Computed values

Q: What does revTPSS give for Tl4O5Te (I4/m)?
A: The calculated direct gap E_g,dir is 1.323 eV.

Task: estimate the DD-RSH-CAM result for Ba2ZnF6 (I4/mmm) ((110) plane strained biaxially by -3%, remaining dimensions unchanged).
Answer: calculated direct gap E_g,dir 11.39 eV